| crystal | case | theory | isotropic ⁷Li hyperfine coupling a [MHz] | axial ⁷Li hyperfine coupling b (A∥ = a + 2b) [MHz] | quadrupole coupling eQVzz/h of ⁷Li [MHz] | net spin on the atom (in its Voronoi cell) [electrons] |
|---|---|---|---|---|---|---|
| beta-Ga$_{2}$O$_{3}$ | pair made of a substitutional lithium impurity at the gallium site and a substitutional calcium impurity at the gallium site, charge 0, spin 1/2, on the Ga site with 4 O at a mean 1.84 Å and the Ga site with 6 O at a mean 2.00 Å, about C1 symmetry, nucleus: Li with 4 O at 1.77 to 2.29 Å, part of the defect, 2.47 Å from the atom with the most spin | DD-PBE0 on HSE06 geometries | -1.37 | 2.24 | 0.39 | -0.001 |